Calculated properties

When the point defect Mn_{Al} in OsAl (Pm-3m, no. 221) is calculated with r²SCAN (remark: not checked against measurements), the Mn impurity formation energy, referenced to bulk Mn and bulk Al is 0.44 eV.

When the surface reaction between Al(CH₃)₃F* and WOF₃* giving Al(CH₃)₂F* and WO(CH₃)F₃* on tungsten (110) is calculated with r2SCAN+rVV10//rev-vdW-DF2 (remark: this method puts whole depositions too far uphill; a pose with a barely broken bond is lower; a bond is so stretched that an adsorbate may be little more than its pieces), the reaction energy relative to isolated adsorbed species, without coadsorbate interactions is -0.50 eV.

We ran r²SCAN on an In atom (bonded to 6 O; 3.30 Å from the defect) at interstitial H (charge -1; as H on metal; nearest metals Ga at 1.6 Å, In at 2.9 Å, In at 3.1 Å, Zn at 3.2 Å and In at 3.3 Å) in amorphous In-Ga-Zn oxide (In:Ga:Zn = 10:1:1) (remark: such values missed their lab check, which had only other elements; a learned potential made the glass; the structure isn't a minimum in HSE06; usually not the lowest form at this charge) and found that its indium-115 quadrupolar coupling C_Q is -218 MHz and its electric field gradient asymmetry parameter is 0.12.

We ran r2SCAN on HSE06 geometries on a nearest-neighbor S_{O}–Mg_{Hf} pair in monoclinic HfO₂ (P2₁/c, no. 14) (charge -1, spin 1/2, on the O site with 3 Hf at a mean 2.08 Å, about C1 symmetry, nucleus: O with 2 Hf at 2.05 Å, 1 Mg at 2.21 Å and 1 S at 2.31 Å, 2.31 Å from the atom with the most spin) (remark: this charge is never the stable one) and found that its ¹⁷O quadrupole coupling constant is -4.68 MHz and its Voronoi spin population of the atom is 0.327 electrons.

When Y on Ti's site in amorphous Ti42Si8N50 (mean over sites) is calculated with RPBE on r2SCAN geometries (remark: not checked against measurements; a learned potential made the glass; some hops differ from the host atom's; sites were chosen for an easy hop of the host's atom), the vacancy binding energy, Eb, with a neighbouring Ti vacancy (positive if attractive) is 0.24 eV.

When the point defect Tiᵢ in zinc-blende BP (charge +1, 3 unpaired electrons, no free-carrier scattering, 1e20 defects/cm³) is calculated with r2SCAN + T-matrix and Boltzmann transport (remark: this method missed its lab check on dopants that give free carriers; leaves out scattering by the defect's spin or reorientation), the average phonon-defect scattering rate at 1.5 THz due to force-constant changes only is 0.043 ns⁻¹, the average phonon-defect scattering rate at 2 THz due to force-constant changes only is 0.14 ns⁻¹, the average phonon-defect scattering rate at 3 THz due to force-constant changes only is 0.75 ns⁻¹, the average phonon-defect scattering rate at 4 THz due to force-constant changes only is 2.6 ns⁻¹, the average phonon-defect scattering rate at 6 THz due to force-constant changes only is 22 ns⁻¹ and the average phonon-defect scattering rate at 8 THz due to force-constant changes only is 150 ns⁻¹.

When the point defect Co_{Hf} in HfZrO₄ (Pc, no. 7) (polar orthorhombic phase, Hf and Zr in alternate (001) planes, charge -2, spin 3/2, about C1 symmetry, nucleus: O with 1 Hf at 2.09 Å, 2 Zr at 2.11 to 2.19 Å and 1 Co at 2.26 Å, 2.26 Å from the atom with the most spin) is calculated with DD-PBE0 on HSE06 geometries (remark: the sign means little, as η is near 1), the ¹⁷O quadrupole coupling constant is 0.95 MHz.

We ran r2SCAN molecular dynamics on one impact of a neutral 35 eV Ar atom on CH₃-functionalized amorphous SiO₂ (4.1 Si-CH₃ per nm²) (incident along the normal, on a line that passes 0.98 Å from H 1.2 Å above the top and 1.54 Å from H 1.4 Å above the top, slab at 0 K) (remark: the total energy wasn't well conserved; one trajectory, not a mean; a learned potential made the glass) and found that its largest kinetic energy acquired by a recoiling O atom of the target is 1.84 eV, its largest kinetic energy acquired by a recoiling Si atom of the target is 1.72 eV, its largest kinetic energy acquired by a recoiling C atom of the target is 5.20 eV and its largest kinetic energy acquired by a recoiling H atom of the target is 1.14 eV.

We ran r2SCAN-D4/SMD//B3LYP-D4 on the aqueous cleavage of the Zn-O bond of Zn(OH)(H2O)2-OZn(OH)(H2O)2 (a cluster model of an oxide of In, Ga, Zn or Sn, such as IGZO or ITO) by HBr (3 further explicit waters, etchant at 1 mol/L, its parts already together, a path on which the metal first binds the new group) (remark: this method missed its lab check; the metal has fewer neighbors than in many solids, so may react far more easily than its film; the metal may hold too few waters; ωB97M-V's barriers on metals are below measured ones; forms with a further bridge, which can be much lower, were left out) and found that its Gibbs free energy barrier at 25 °C (largest rise from the reactants or any preceding minimum) is 43.1 kJ/mol and its log10 of the per-bond transition state theory rate in s⁻¹ at 25 °C with 1 M preformed etchant complex is 5.2.

When Hf(NEtMe)4 adsorbed on fluorinated rutile SnO2(110), with 4.7 terminal F and 4.7 bridging F per nm² (coverage 0.58 per nm², reacted: its Hf on 2 F, rearranged, and in the adsorbate 1 N-N bond formed) is calculated with RPBE-D3//r2SCAN+rVV10 (remark: not checked against measurements; electrons probably enter the slab's conduction band, so it's sensitive to the cell and method; depends on the slab's thickness; other products may be lower), the adsorption energy with surface reaction, referenced to the gas-phase molecule (exothermic negative) is -3.60 eV.

We ran r²SCAN on O_i near the interfaces of HfO₂ with a SiO₂ interlayer on Si(110) (1.1 Å into the amorphous HfO2 from interface 3, the second interface of SiO2 with HfO2, bonded to 3 Hf + 1 O at charge 0, bonded to 2 Hf at charge -2) (remark: one site in one model; one charge is only metastable; the same calculation in HSE06 missed its lab check) and found that its E(0/-1) − EV, with EV of Si is -0.95 eV.

We ran HSE06 on the point defect P_{Si} in zircon (ZrSiO₄) (charge 0, spin 1/2, about Cs symmetry, nucleus: O with 1 P at 1.52 Å and 2 Zr at 2.28 to 2.31 Å, 2.28 Å from the atom with the most spin) (remark: this charge is never the stable one) and found that its ¹⁷O isotropic hyperfine coupling constant is 6.99 MHz, its axial component of the ¹⁷O hyperfine tensor, (A∥ − A_iso)/2 is -0.75 MHz, its ¹⁷O quadrupole coupling constant is -5.31 MHz, its asymmetry parameter η is 0.37, its Voronoi spin population of the atom is 0.037 electrons and its s-projected spin magnetization within the atom's PAW sphere is -0.001 electrons.

We ran HISS on an O vacancy with added N near the interface of amorphous SiO2 on amorphous InGaZnO4 (3.3 Å into the amorphous InGaZnO4 from interface 1) (remark: one site in one model; the glass itself may hold the carrier; the passivant doesn't stay bonded at the defect; includes a wider rearrangement of the stack; an unsure charge correction; the same calculation in HSE06 missed its lab check) and found that its (+5/-1) charge transition level above the a-InGaZnO₄ VBM is 2.82 eV.

We ran HSE06 on r2SCAN geometries on a Ga atom (bonded to 5 O; 3.67 Å from the defect) at an O vacancy holding two H (charge +2; as one H on metal and a hydroxyl; the missing O was bonded to 3 Ga; nearest metals Ga at 1.9 Å, Ga at 2.2 Å, Ga at 2.3 Å, In at 3.5 Å and Ga at 3.7 Å) in a-In-Ga-O (cation ratio In:Ga = 1:5) (remark: such values missed their lab check; a learned potential made the glass) and found that its ⁷¹Ga quadrupole coupling constant (C_Q) is 22.0 MHz.

When an O atom (bonded to Ru) of intact adsorbed RuO4 on bare In0.5Ga0.5As(110) (coverage 0.69 per nm²) is calculated with PBEsol ΔSCF on r2SCAN+rVV10 geometries (remark: not checked against measurements; the alloy is an ordered stand-in; a bond of the surface opens; less sure, as electrons probably drifted into a level that the hole pulls down), the O 1s BE shift (reference: O attached to Ru in RuO₄ vapor) is -3.41 eV.

We ran r2SCAN with semicore states on an O atom (bonded to 3 Ga at 1.88 to 1.89 Å) (the higher in coupling of 2 such) in a-Ga-Zn-O (cation ratio Ga:Zn = 5:1) (defect-free, quenched sample 6) (remark: such values missed their lab check; a learned potential made the glass) and found that its ¹⁷O QCC (C_Q) is 5.84 MHz.

When the gas-phase protolysis Pt(MeCp)(CH3)2F + HF → Pt(MeCp)(CH3)F2 + CH4 is calculated with ωB97M-V//ωB97X-D3(BJ) (remark: this method missed its lab check on transition metals' reaction enthalpies), the reaction enthalpy ΔHr (298 K) is 23.5 kJ/mol, the reaction free energy ΔG at 100 °C and 1 bar is 24.0 kJ/mol, the reaction free energy ΔG at 200 °C and 1 bar is 24.4 kJ/mol, the reaction free energy ΔG at 300 °C and 1 bar is 25.1 kJ/mol and the reaction free energy ΔG at 400 °C and 1 bar is 25.9 kJ/mol.

We ran r2SCAN with semicore states on an O atom (bonded to 4 In at 2.16 to 2.20 Å) in In₂O₃ in the amorphous state (defect-free, quenched sample 6) (remark: such values missed their lab check; a learned potential made the glass) and found that its ¹⁷O QCC (C_Q) is 1.14 MHz.

When the aqueous cleavage of the Si-O bond of Si(OH)-O at a corner of the cube Si8O12, whose other corners bear H (a cluster model of SiO2) by F⁻ (3 further explicit waters, etchant at 1 mol/L, associative path) is calculated with LC-ωPBE-D3(BJ)/SMD//B3LYP-D4 (remark: this method missed its lab check; the change with temperature is unreliable), the log10 of the reaction rate per bond in 1/s from the Eyring equation at 80 °C with 1 M etchant is 0.2.

When an O atom (neighbours Zn at 2.03 Å (which has 4 O), In at 2.10 Å (5 O), In at 2.11 Å (6 O), In at 2.17 Å (6 O); 3.94 Å from the defect) at an O vacancy with one H 2.7 Å away (charge -1; as H on metal; the missing O was bonded to 1 In and 3 Zn; the metals nearest to the vacant site are Zn at 1.6 Å, Zn at 1.8 Å, In at 2.0 Å, Zn at 2.2 Å and Zn at 3.1 Å) in amorphous In-Ga-Zn oxide (In:Ga:Zn = 5:1:6) is calculated with HSE06 ΔSCF on r2SCAN geometries (remark: not checked against measurements; a learned potential made the glass; it may ionize in a larger cell; metals trap two of the electrons, and in HSE06 such forms are almost never as stable as charge +1; without the cell's charged background, about 0.2 eV higher per unit of positive charge), the XPS chemical shift ΔEb of the O 1s level relative to its mean in the defect-free film is -0.11 eV.

We ran optB88-vdW on rev-vdW-DF2 geometries on an ordered monolayer of the alcohol C12H26O (R-OH → RO* + ½ H2, R = dodecyl) on bare Cu(100) (remark: not checked against measurements; a small difference, which magnifies errors) and found that its differential reaction energy per molecule from 3.94 to 4.51 molecules/nm² (negative = favorable) is -2.2 eV and its differential reaction energy per molecule from 4.51 to 5.26 molecules/nm² (negative = favorable) is -1.9 eV.

When Zr in place of one Mo atom 3.0 Å below the Mo(100) surface is calculated with r2SCAN+rVV10 on rescaled rev-vdW-DF2 geometries (remark: the same calculation in rev-vdW-DF2 missed its lab check on pure metals), the substitutional energy of Zr at the Mo site (μ_Zr and μ_Mo from the pure solids) is -0.16 eV and the E_segr from a like site at 4.6 Å depth to this site (negative if exothermic) is -0.41 eV.

We ran DD-RSH-CAM on Ru on Si's site in HfSiO4 (I41/amd) and found that its r_min(Ru–O), charge state q = -1 is 1.87 Å, its distance of the Ru atom from the lattice site, charge -1 is 0.01 Å, its r_min(Ru–O), charge state q = -2 is 1.91 Å, its distance of the Ru atom from the lattice site, charge -2 is 0.34 Å, its r_min(Ru–O), charge state q = -3 is 1.97 Å and its distance of the Ru atom from the lattice site, charge -3 is 0.95 Å.

When gaseous NiCl2(NHMe2) (name: dichloro(dimethylamine)nickel) is calculated with binary-encounter-Bethe (BEB) theory on G0W0 levels//ωB97X-D3(BJ) (remark: not checked against measurements), the electron-impact ionisation rate coefficient for Maxwellian electrons at kT = 2 eV is 3.7e-16 m³/s, the electron-impact ionisation rate coefficient for Maxwellian electrons at kT = 3 eV is 3.2e-15 m³/s, the electron-impact ionisation rate coefficient for Maxwellian electrons at kT = 5 eV is 2.2e-14 m³/s and the electron-impact ionisation rate coefficient for Maxwellian electrons at kT = 10 eV is 1.2e-13 m³/s.